DFT results

According to MS-PBEl, Zr2RuPt3Si4 (space group P-4m2) (at 10 GPa) has a density of states within about 0.2 eV of the Fermi level of 0.332 states/eV per atom.

According to hybrid DFT (HSE06), BaZn2Bi2 (space group P-3m1) has a density of states within about 0.2 eV of the Fermi level of 0.040 states/eV per atom.

According to M11-L, SbP₅ (space group Cm) (-4.5% biaxial strain in the (001) plane) has a density of states within about 0.2 eV of the Fermi level of 0.124 states/eV per atom.

At the DFT (LDA) level, CdSn₃S₄ (space group Pm3̄m) (on the lattice of Sn3ZnS4) shows a density of states within about 0.2 eV of the Fermi level of 0.165 states/eV per atom, a shear modulus (Hill average) of 33.69 GPa, a Young's modulus (Hill average) of 88.73 GPa, an elastic constant C11 of 185.8 GPa, an elastic constant C12 of 28.20 GPa and an elastic constant C44 of 17.48 GPa.

According to DFT (r2SCAN), YGa (space group Cmcm) (-2% uniaxial strain along [100]) has a density of states within about 0.2 eV of the Fermi level of 0.761 states/eV per atom, a mean Fermi velocity of 3.254 10⁵ m/s, an energy relative to the unstrained cell of 2.826 meV/atom and a uniaxial stress, positive in tension of -1.862 GPa.

At the optB86b-vdW level, WVZr (space group Imma) shows a density of states within about 0.2 eV of the Fermi level of 1.185 states/eV per atom.

According to vdW-DF-C09, Sn₆ScCa (space group P4/mmm) has a density of states within about 0.2 eV of the Fermi level of 0.447 states/eV per atom.

According to TASK, HfTa2S2Se4 (space group P3m1) (+3% biaxial strain in the (0001) plane) has a density of states within about 0.2 eV of the Fermi level of 0.560 states/eV per atom.

According to hybrid DFT (HSE06), Co₃NiGe₃Si (space group R3) (-1.6% biaxial strain in the (10-10) plane) has a density of states within about 0.2 eV of the Fermi level of 0.274 states/eV per atom, an energy relative to the unstrained cell of 6.754 meV/atom and a mean in-plane stress, positive in tension of -5.979 GPa.

According to LAK, MnZr₂Mg₂ (space group I4/mmm) (-3% uniaxial strain along [110]) has a density of states within about 0.2 eV of the Fermi level of 0.654 states/eV per atom.

At the rev-vdW-DF2 level, Ti₂Zr₂C₃N (space group R3̄m) shows a density of states within about 0.2 eV of the Fermi level of 0.252 states/eV per atom.

According to r2SCAN+rVV10, Ti4CoHg3 (space group P4/mmm) (on the lattice of Ti4CoZn3) has a density of states within about 0.2 eV of the Fermi level of 1.081 states/eV per atom.

At the r2SCAN+rVV10 level, Sn₂CoLa₆ (space group P6̄2m) (-0.75% biaxial strain in the (0001) plane) shows a density of states within about 0.2 eV of the Fermi level of 1.240 states/eV per atom, an energy relative to the unstrained cell of 0.917 meV/atom and a mean in-plane stress, positive in tension of -0.609 GPa.

According to DFT (r2SCAN), NiCoCaGe₂ (space group I4̄m2) has a density of states within about 0.2 eV of the Fermi level of 0.442 states/eV per atom, a spin polarisation near the Fermi level of 16.35 %, a shear modulus (Hill average) of 56.96 GPa, a Young's modulus (Hill average) of 142.6 GPa, an elastic constant C11 of 184.9 GPa and an elastic constant C12 of 35.34 GPa.

According to TASK, GaFe₇ (space group I4/mmm) has a density of states within about 0.2 eV of the Fermi level of 0.576 states/eV per atom, a spin polarisation near the Fermi level of -50.53 % and a largest spin moment on one atom of 2.811 μB.

According to mBEEF, SrScS2 (space group R-3m) has a density of states within about 0.2 eV of the Fermi level of 0.466 states/eV per atom and a mean Fermi velocity of 4.716 10⁵ m/s.

At the TASK level, Hf4Fe3Pt (space group P4/mmm) shows a density of states within about 0.2 eV of the Fermi level of 0.356 states/eV per atom.

According to rev-vdW-DF2+SOC, AlCoFe₂C (space group P4/mmm) (at 3 GPa) has a density of states within about 0.2 eV of the Fermi level of 0.969 states/eV per atom, a largest spin moment on one atom of 0.525 μB and a largest orbital moment on one atom, in size of 0.007 μB.

According to DFT (r2SCAN), Ni₄PdCo₂Pt (space group Pmmm) (-0.5% uniaxial strain along [100]) (remark: doubtful: the cells may be in different spin or electronic states, so their differences needn't come from the stated change) has a density of states within about 0.2 eV of the Fermi level of 0.996 states/eV per atom, a spin polarisation near the Fermi level of -73.66 % and a largest spin moment on one atom of 2.079 μB.

At the DFT (r2SCAN) level, IrLaSbO₆ (space group P312) (on the lattice of LaTaSbO6) shows a density of states within about 0.2 eV of the Fermi level of 0.417 states/eV per atom, a spin polarisation near the Fermi level of -97.29 % and a largest spin moment on one atom of 0.656 μB.

At the DFT (PBEsol) level, NiPtCo₆ (space group C2/m) (+2.4% uniaxial strain along [100]) shows a density of states within about 0.2 eV of the Fermi level of 1.101 states/eV per atom, a spin polarisation near the Fermi level of -70.46 %, a largest spin moment on one atom of 1.746 μB, an energy relative to the unstrained cell of 5.037 meV/atom and a uniaxial stress, positive in tension of 5.772 GPa.

At the MS-PBEl level, Mo2IrCo5 (space group Amm2) shows a density of states within about 0.2 eV of the Fermi level of 0.589 states/eV per atom, a spin polarisation near the Fermi level of 20.32 % and a largest spin moment on one atom of 1.073 μB.

At the hybrid DFT (HSE06) level, SnTe (space group P63/mmc) shows a density of states within about 0.2 eV of the Fermi level of 0.098 states/eV per atom.

At the TM level, Al₄Cu₃Ru (space group P4/mmm) shows a density of states within about 0.2 eV of the Fermi level of 0.365 states/eV per atom.

According to DFT (r2SCAN), Li₂IrHg (space group I4/mmm) has a density of states within about 0.2 eV of the Fermi level of 0.362 states/eV per atom.

At the optPBE-vdW level, In₂RhCa (space group Cmcm) shows a density of states within about 0.2 eV of the Fermi level of 0.487 states/eV per atom.

According to DFT (LDA), RbTiBr3 (space group P63/mmc) (-1.6% biaxial strain in the (11-20) plane) has a density of states within about 0.2 eV of the Fermi level of 0.505 states/eV per atom and a largest spin moment on one atom of 1.026 μB.

At the DFT (LDA) level, GeTe₃ (space group P2₁/m) shows a density of states within about 0.2 eV of the Fermi level of 0.561 states/eV per atom.

At the MN12-SX level, Ag₂LiMg₃ (space group P4/mmm) shows a density of states within about 0.2 eV of the Fermi level of 0.277 states/eV per atom.

According to DFT (PBEsol), AlCu (space group Pm3̄m) (on the lattice of NiAl) has a density of states within about 0.2 eV of the Fermi level of 0.272 states/eV per atom, a mean Fermi velocity of 8.740 10⁵ m/s, an elastic constant C11 of 191.9 GPa, an elastic constant C12 of 198.9 GPa and an elastic constant C44 of 93.12 GPa.

According to DFT (PBEsol), B2 RuHf (+1.5% uniaxial strain along [111]) has a density of states within about 0.2 eV of the Fermi level of 0.232 states/eV per atom, a mean Fermi velocity of 7.099 10⁵ m/s, an energy relative to the unstrained cell of 2.474 meV/atom and a uniaxial stress, positive in tension of 3.227 GPa.

According to r2SCAN+D3(BJ)-ATM, AgPd₅ (space group C2/m) (+2% biaxial strain in the (001) plane) has a density of states within about 0.2 eV of the Fermi level of 1.615 states/eV per atom, an energy relative to the unstrained cell of 9.854 meV/atom and a mean in-plane stress, positive in tension of 4.916 GPa.